DFT results

When a 6-atom Ir cluster on Mo(110) (lowest flat-lying form) is calculated with r2SCAN+rVV10, the minimum intra-cluster Ir-Ir bond length is 2.73 Å, the nearest-neighbor distance to a surface Mo atom is 2.43 Å, the overall charge state of the cluster from Bader charge analysis is -4.47 e, the μ_spin(cluster), Hirshfeld is 0.0 Bohr magnetons and the E_adh, frozen free-cluster reference (positive = bound) is 34.09 eV.
We ran harmonic transition-state theory on rev-vdW-DF2 on the reaction H2* + I* → HI* + H* on Al-terminated γ-TiAl(110) (remark: this method missed its lab check on barriers; probably too high; only an estimate, as no saddle converged) and found that its log₁₀(k1/s⁻¹), forward step, per site with θ = 1 for each adsorbed reactant, T = 200 °C is -5.1, its log₁₀(k1/s⁻¹), forward step, per site with θ = 1 for each adsorbed reactant, T = 300 °C is -2.3, its log₁₀(k1/s⁻¹), forward step, per site with θ = 1 for each adsorbed reactant, T = 400 °C is -0.3 and its log10 of the reverse reaction rate per site in s⁻¹ at unit coverages and 300 °C is 5.7.
When the reaction TeF₂(g) + e⁻ → TeF⁻(g) + F(g) is calculated with PBE0-D3(BJ)//ωB97X-D3(BJ) (remark: not checked against measurements), the 0 K thermochemical threshold energy is 1.45 eV.
We ran r2SCAN+rVV10 on wurtzite GaN with 41.7% Gd on the cation sublattice (stress-free, one quasi-random Ga28Gd20N48 cell) and found that its average Bader charge of Ga is 1.60 e, its average Bader charge of Gd is 1.87 e and its average Bader charge of N is -1.71 e.
We ran DFT (PBEsol) on the band of the O-H stretch of OH bonded to Si (3 modes per cell) on α-cristobalite SiO₂(101) with 2.4 trimethylsilyl-capped oxygen atoms and 2.4 OH groups per nm² (1.6 nm² cell) (remark: one of several forms of this termination) and found that its average interatomic distance in the bonds that stretch is 0.974 Å.
We ran rev-vdW-DF2 on CHCHC* on Si-terminated NiSi₂(111) (remark: this method missed its lab check) and found that its reaction energy of formation from gaseous CH₄ and gaseous H₂ is 4.08 eV.
We ran PBE0-D3(BJ) on the gas-phase reaction RhF6 → RhF4 + F2 (remark: not checked against measurements) and found that its molar enthalpy of reaction at 298 K is 195.0 kJ/mol and its reaction entropy at 298 K and 1 bar is 181 J/(mol K).
When the separation of gas-phase Ni(NH₂) into neutral Ni and NH₂ fragments is calculated with B2GP-PLYP-D3(BJ)//ωB97X-D3(BJ) (remark: not checked against measurements; the double hybrid and the other functionals disagree; spin-contaminated; an electronic state is unsure), the bond dissociation energy at 0 K is 1.78 eV.